DFT results

We ran DFT (PBE) on a sheet of ordered AlSe0.5S0.5 (remark: doubtful) and found that its ionization energy is 6.0 eV.
We ran HSE06 hybrid DFT on a (0 1 0)-oriented surface of ScCu3In2O6 in C2/m, #12 (film thickness 14.8 Å) and found that its ionization energy is 4.8 eV.